DFT results

When Ti3Hf2Si4 (No. 92) is calculated with r²SCAN, the shear modulus is 110 GPa and the Young's modulus is 268 GPa.

When ZnSnAsP (I212121) is calculated with r²SCAN+rVV10, the shear modulus is 39 GPa and the Young's modulus is 99 GPa.

When Al2Ca2Te2S3 (No. 164) is calculated with r²SCAN, the shear modulus is 15 GPa and the Young's modulus is 36 GPa.

We ran r²SCAN on AlZn3Zr2 (No. 166) and found that its shear modulus is 75 GPa and its Young's modulus is 185 GPa.

When InAu2Th (No. 225) is calculated with r²SCAN+rVV10, the shear modulus is 24 GPa and the Young's modulus is 68 GPa.

When In2Rh3Tb (No. 164) is calculated with r²SCAN, the shear modulus is 45 GPa and the Young's modulus is 124 GPa.

We ran r²SCAN on RhCrTi2 (No. 123) and found that its shear modulus is 89 GPa and its Young's modulus is 227 GPa.

We ran r²SCAN on Zn2Mo3O8 (P63mc) and found that its shear modulus is 75 GPa and its Young's modulus is 198 GPa.

We ran r²SCAN+rVV10 on In4K (No. 139) and found that its shear modulus is 17 GPa and its Young's modulus is 44 GPa.

When WRa2O5 (No. 62) is calculated with r²SCAN+rVV10, the shear modulus is 48 GPa and the Young's modulus is 123 GPa.

When Al3Pd4La2 (No. 64) is calculated with GGA-PBEsol, the shear modulus is 34 GPa and the Young's modulus is 92 GPa.

When ZnTi3N2 (P63/mmc) is calculated with r²SCAN, the shear modulus is 118 GPa and the Young's modulus is 289 GPa.